Calculated properties

formula; space group; system; functional; result
YS; -; (001) film, about 11 Å thick; PBEsol+SOC; N(E) within ~0.2 eV of EF 0.512 states/eV per atom
MnSi2; -; (001) film, about 15 Å thick, with Au for the outermost Si; PBEsol; "N(E) within ~0.2 eV of EF 0.549 states/eV per atom; spin polarisation near the Fermi level 5.15 %; largest local magnetic moment (spin contribution) 1.830 Bohr magnetons"
Au4Nb (110); I4/m; 9.0 Å film; PBEsol; N(E) within ~0.2 eV of EF 0.588 states/eV per atom
Ir4LaB4 (001); P4_2/n; 7.9 Å film; rev-vdW-DF2; N(E) within ~0.2 eV of EF 0.416 states/eV per atom
Au5Sn; R32; -; r²SCAN; N(E) within ~0.2 eV of EF 0.256 states/eV per atom
TiZr3Se2Te6; P2/m; sheet, 1 layer; LDA; N(E) within ~0.2 eV of EF 0.328 states/eV per atom
Pt2YLa (010); Amm2; 11.5 Å film; r²SCAN; N(E) within ~0.2 eV of EF 0.737 states/eV per atom
Sn5NiY3 (10-10); P-62m; 6.6 Å film; r²SCAN+rVV10; N(E) within ~0.2 eV of EF 0.501 states/eV per atom